Simulation summary

Ba2CdB2O6, (100) film, about 8 Å thick by HSE12s -> ionization energy 5.36 eV
Ti2PdSi2 (space group P4/mbm), neutral Pd vacancy, 30-atom cell by PBEsol -> DOS within ~0.4 eV of E_F 0.649 states/eV per atom
ZrSnSiGeO₈ (space group I4̄m2) by SevenNet-0 (machine-learned potential) -> G_Hill 79.39 GPa, E_VRH 208.6 GPa, stiffness matrix element C11 323.7 GPa, stiffness matrix element C12 63.30 GPa, stiffness matrix element C13 131.3 GPa, stiffness matrix element C33 423.1 GPa
ScAsO₃ (space group R3m), Si_As center, 1/7 substitution by r2SCAN -> lattice parameter a 5.755 Å, unit cell dimension c 7.663 Å, average of the 3 shortest interatomic distances from the doping site 1.660 Å, ΔV_atom/V_atom 0.225 %
Al₅As₃Sb₂ (space group R3m) by HSE06 -> E_f -0.45 eV atom⁻¹
TaPt (space group P4/mmm), (110) surface, 5.9 Å film by r2SCAN -> E_vac − E_F 4.54 eV
Ti3Ni3PtBi4 (space group Cm) by SevenNet-0+D3(BJ) (machine-learned potential) -> E_f -0.33 eV atom⁻¹
TiW2 (space group I4/mmm) by HSE06 -> calculated VBM–CBM gap 0.00 eV
Y3AsS2 (space group Immm) by HSEsol -> calculated VBM–CBM gap 0.00 eV
MgCd₂Zn₃S₆ (space group Cm), Hg_Zn center (site 1 of 3), 1/9 substitution by HSE06 -> calculated maximum gap around the Fermi energy 2.733 eV, calculated HOMO-LUMO gap 2.733 eV
Ga₅N₂PAs₂(112̄0) surface (space group R3m), 5.5 Å slab by HSEsol (remark: doubtful: the cell's symmetry or starting geometry may have kept it from a lower structure) -> calculated VBM–CBM gap 1.21 eV
HfNiCuIn (space group P-3m1), neutral Hf-on-Cu antisite, 32-atom cell by HSEsol -> DOS within ~0.4 eV of E_F 0.398 states/eV per atom
Mg₂Cd₃S₄Te (space group I4̄m2), Ga_Cd center (next to 4 S), 1/15 substitution by DD-r2SCANH (remark: doubtful: the k-mesh, or the interpolation on it, may be too coarse) -> calculated maximum gap around the Fermi energy 1.577 eV, total spin magnetic moment of the cell 1 μB
NaMgIrH₆ (space group F4̄3m), Au_Mg center, 1/4 substitution by HSE06 -> calculated maximum gap around the Fermi energy 3.525 eV, calculated HOMO-LUMO gap 0.000 eV, total spin magnetic moment of the cell 1 μB, largest local spin magnetic moment μ_spin 0.248 μB
W₂Ga₂Al₇ (space group C2/m) by PET-OMat-S (machine-learned potential) -> G_Hill 46.84 GPa, E_VRH 123.1 GPa, isotropic Poisson ratio (VRH) 0.314, v_L (polycrystal) 5.178 km s⁻¹, isotropic aggregate V_S 2.698 km s⁻¹, θ_D^el 354.3 K
HfTiInN (space group P-3m1), (11-20) surface, 7.9 Å film by PBEsol (remark: doubtful) -> DOS within ~0.2 eV of E_F 0.591 states/eV per atom